{"compound": "K2CuGaF6", "space_group": "C2/m, no. 12", "method": "GGA-PBEsol", "atomic volume [Å3/atom]": 18.1}